{"compound": "B3 Ba4 N6 Na1", "space_group": "Im-3m", "method": "DFT-r2SCAN", "density [g/cm³]": 4.62, "energy above competing phases [meV/atom]": -39, "cohesive energy [eV/atom]": 5.22, "experimental value": "density = 4.61 g/cm³ (cubic, calculated from X-ray cell)"}
{"compound": "MnCo2Ga8", "space_group": "P4/mmm", "method": "DFT-r2SCAN", "density [g/cm³]": 6.83, "energy above competing phases [meV/atom]": 153, "cohesive energy [eV/atom]": 3.25, "states at Fermi level [per eV per atom]": 0.43}
{"compound": "YAl", "space_group": "Cmcm", "method": "DFT-PBEsol", "density [g/cm³]": 4.03, "energy above competing phases [meV/atom]": 32, "states at Fermi level [per eV per atom]": 1.17, "experimental value": "density = 3.921 g/cm³ (X-ray density)"}
{"compound": "In5 Sn6", "space_group": "C2/m", "method": "r2SCAN+rVV10", "density [g/cm³]": 7.11, "energy above competing phases [meV/atom]": 67, "cohesive energy [eV/atom]": 3.03, "states at Fermi level [per eV per atom]": 0.40}
{"compound": "O48 Sc11 W12 Zn1", "space_group": "P1", "method": "r2SCANh", "density [g/cm³]": 7.10, "energy above competing phases [meV/atom]": 35}
{"compound": "In1 Se3 Si1", "space_group": "R-3", "method": "DFT-r2SCAN", "density [g/cm³]": 4.82, "energy above competing phases [meV/atom]": -34, "cohesive energy [eV/atom]": 3.55}
{"compound": "Ag24 C1 S32 Sb7", "space_group": "Cm", "method": "r2SCANh", "density [g/cm³]": 4.96, "energy above competing phases [meV/atom]": 38}
{"compound": "Be2 Bi1 Ge1 Li3", "space_group": "P-4m2", "system": "NSP calculation", "method": "DFT-r2SCAN", "density [g/cm³]": 4.90, "cohesive energy [eV/atom]": 2.75, "states at Fermi level [per eV per atom]": 0.038}
{"compound": "Pd1 Ru3", "space_group": "Fm-3m", "method": "DFT-r2SCAN", "density [g/cm³]": 11.88, "energy above competing phases [meV/atom]": 529, "cohesive energy [eV/atom]": 5.21, "states at Fermi level [per eV per atom]": 0.85}
{"compound": "Nb3 O9 Sc1", "space_group": "C2/c", "method": "DFT-r2SCAN", "density [g/cm³]": 3.28, "energy above competing phases [meV/atom]": 148, "cohesive energy [eV/atom]": 6.72}
{"compound": "Bi7 O24 Pr1 Sn6", "space_group": "P1", "method": "DFT-r2SCAN", "density [g/cm³]": 8.28, "energy above competing phases [meV/atom]": 67}
{"compound": "Sb3 Se1 Zr5", "space_group": "P63/mcm", "method": "DFT-r2SCAN", "density [g/cm³]": 7.71, "energy above competing phases [meV/atom]": 33, "cohesive energy [eV/atom]": 5.25, "states at Fermi level [per eV per atom]": 0.61}
{"compound": "B4 Co1 Sc1", "space_group": "Pbam", "method": "DFT-r2SCAN", "density [g/cm³]": 4.76, "energy above competing phases [meV/atom]": -39, "cohesive energy [eV/atom]": 6.24, "states at Fermi level [per eV per atom]": 0.31}
{"compound": "Ga1 N1 O2 Zn2", "space_group": "Cmc21", "method": "r2SCAN+rVV10", "density [g/cm³]": 5.90, "energy above competing phases [meV/atom]": 6, "cohesive energy [eV/atom]": 4.16}
{"compound": "Cu1 F1 Se1 Sr1", "space_group": "P4/nmm", "method": "DFT-r2SCAN", "density [g/cm³]": 5.70, "energy above competing phases [meV/atom]": -14, "cohesive energy [eV/atom]": 4.53}
{"compound": "La2SnTe", "space_group": "C2/c", "method": "DFT-r2SCAN", "density [g/cm³]": 6.14, "energy above competing phases [meV/atom]": 4, "cohesive energy [eV/atom]": 4.77, "states at Fermi level [per eV per atom]": 0.16}
{"compound": "Al2 Ga1 Mn1", "space_group": "P42/mnm", "method": "DFT-r2SCAN", "density [g/cm³]": 4.56, "energy above competing phases [meV/atom]": 68, "cohesive energy [eV/atom]": 3.45, "states at Fermi level [per eV per atom]": 0.07}
{"compound": "Sr2CuIn3", "space_group": "Cm", "method": "r2SCAN+rVV10", "density [g/cm³]": 5.99, "energy above competing phases [meV/atom]": 51, "cohesive energy [eV/atom]": 3.11, "states at Fermi level [per eV per atom]": 0.60}
{"compound": "Ba24GeNb15O64", "space_group": "R3m", "method": "DFT-r2SCAN", "density [g/cm³]": 5.32, "energy above competing phases [meV/atom]": 41, "cohesive energy [eV/atom]": 6.29, "states at Fermi level [per eV per atom]": 0.11}
{"compound": "Ba19In9N9", "space_group": "C2/m", "method": "DFT-r2SCAN", "density [g/cm³]": 5.38, "energy above competing phases [meV/atom]": 9, "cohesive energy [eV/atom]": 3.42, "states at Fermi level [per eV per atom]": 0.30}
{"compound": "Ca1 Hg2 Te3", "space_group": "Cc", "method": "r2SCAN+rVV10", "density [g/cm³]": 6.06, "energy above competing phases [meV/atom]": 147, "cohesive energy [eV/atom]": 2.45}
{"compound": "Ag1 Al3 As2 Te2", "space_group": "Cmm2", "method": "r2SCAN+rVV10", "density [g/cm³]": 4.71, "cohesive energy [eV/atom]": 3.59}
{"compound": "beta-potassium tetrafluoroargentate(II)", "method": "DFT-r2SCAN", "density [g/cm³]": 3.50, "energy above competing phases [meV/atom]": 11, "cohesive energy [eV/atom]": 3.45}
{"compound": "Cu13Ga2", "space_group": "P-1", "method": "DFT-r2SCAN", "density [g/cm³]": 9.04, "energy above competing phases [meV/atom]": 13, "cohesive energy [eV/atom]": 3.80, "states at Fermi level [per eV per atom]": 0.28}